{"formula": "Ru (0001), bare", "case": "reaction [CH3S]* + Hf(NMe2)4 → NMe2* + [CH3S]Hf(NMe2)3 (Hf(NMe2)4 = tetrakis(dimethylamido)hafnium) at a full inhibitor layer of methanethiol (bound by MeSH → CH3S* + ½ H2; 6.3 per nm²), lateral cell area: 1.57 nm²", "xc": "r2SCAN+rVV10", "Bader charge of the reacting Ru atom at the transition state [e]": 0.23, "Bader charge of the reacting S atom at the transition state [e]": -0.41, "Bader charge of the reacting Hf atom at the transition state [e]": 2.36, "Bader charge of the reacting N atom at the transition state [e]": -1.11}